DFT results

* Pt₃Ni₅ [#160], (112̄0)-oriented surface, 5.3 Å slab: r²SCAN theoretical band-gap energy 0.00 eV
* Ca₃Pt₂Au [#65]: r²SCAN a 4.966 angstrom, b lattice parameter 14.84 angstrom, c 3.553 angstrom, density ρ 8.973 g/cc, ⟨dNN⟩ 3.017 angstrom, separation of the closest pair of atoms 3.010 angstrom
* Ti3MoCo2, (101) film, about 9 Å thick ({310} on the underlying cubic axes), with Ru for the outermost Co: r²SCAN magnetic moment 0.23 μB/atom
* FeAl₅ [#51], (0 0 1)-oriented surface, 13.9 Å slab: LDA workfunction 4.36 eV
* In₅Al₃PSb₇ [#6], neutral missing In atom (site 4 of 5), vs. pure elements, 32 atoms/cell: LDA (remark: doubtful: it includes the strain energy of another functional's geometry) energy of formation 2.78 eV
* ZrTi2N4 [Cmcm], Ta substituting for Ti, 1 in 12: r2SCAN+rVV10 substitution energy -0.05 eV
* YRuO₄ [#14], (0 0 1)-oriented surface, 7.2 Å slab: PBEsol density of states N(E) averaged over approximately EF ± 0.2 eV 0.407 states/eV per atom
* BiSb₃S₃Te₃, Mg dopant on a Bi site in a sheet, 1/4 substitution: r²SCAN (remark: doubtful) M_tot per cell 0.950 μB
* SnPt2Se6 [P-31m]: HSE06+D3 theoretical band-gap energy 1.36 eV
* Mg₂Rh₂Si [#127]: r²SCAN a 6.085 angstrom, c 4.302 angstrom, density ρ 5.889 g/cc, ⟨dNN⟩ 2.452 angstrom, separation of the closest pair of atoms 2.310 angstrom
* La₂ScAg [#99]: BEEF-vdW density of states N(E) averaged over approximately EF ± 0.4 eV 1.492 states/eV per atom
* Pd₁₂CuSn₆ [#148]: r2SCAN-L density of states N(E) averaged over approximately EF ± 0.4 eV 0.371 states/eV per atom
* HfZr₂Se₃Te₃ [#8], sheet, 1-layer-thick film: r2SCAN+D3(BJ) heat of formation -1.20 eV/atom
* α-YC₂: r2SCAN+rVV10 density of states N(E) averaged over approximately EF ± 0.2 eV 0.241 states/eV per atom, average Fermi velocity 9.712 10⁵ m/s
* Ru₂Si [#12], (0 0 1)-oriented surface, 10.8 Å slab: HSE06 density of states N(E) averaged over approximately EF ± 0.2 eV 0.415 states/eV per atom
* Mn₅FePt₂Ni₈ [#2]: r²SCAN (remark: doubtful) volume per atom 12.4 Å³/atom
* Y₈Sb₃Te₄ [#12], Se dopant on a Te site (site 3 of 3), 1/8 substitution: HSEsol density of states N(E) averaged over approximately EF ± 0.4 eV 0.374 states/eV per atom
* PtCu₃ [#221], Fe dopant on a Pt site, 1/8 substitution: PBEsol density of states N(E) averaged over approximately EF ± 0.4 eV 0.503 states/eV per atom, degree of spin polarisation around EF -23.82 %, M_tot per cell 3.306 μB, highest spin magnetic moment among all atomic sites 2.920 μB
* MnRu₂As [#225], Co dopant on a Ru site, 1/16 substitution: PBEsol density of states N(E) averaged over approximately EF ± 0.4 eV 0.589 states/eV per atom, degree of spin polarisation around EF 71.75 %, M_tot per cell 32.62 μB, highest spin magnetic moment among all atomic sites 3.304 μB
* HoAuPb [#216]: HSE06 theoretical band-gap energy 0.00 eV
* SrPtAs2 [Cmcm]: r²SCAN a 4.494 angstrom, b lattice parameter 16.75 angstrom, c 4.700 angstrom, density ρ 8.122 g/cc, ⟨dNN⟩ 2.702 angstrom, average bond length from As to its 3 closest atoms 2.564 angstrom
* MnFe₄Ge₃ [#229]: TM (remark: doubtful: it includes the strain energy of another functional's geometry) enthalpy of mixing ΔH_mix from the Im3̄m end members Mn₅Ge₃ and Fe₅Ge₃ -46.05 meV per atom
* Hf2W2C3Si [P63/mmc], Nb substituting for W, 25% Nb: vdW-DF-cx density of states N(E) averaged over approximately EF ± 0.4 eV 0.343 states/eV per atom
* Mn₆SiGeC₂ [#121]: BEEF-vdW (remark: doubtful: it includes the strain energy of another functional's geometry) heat of formation -0.19 eV/atom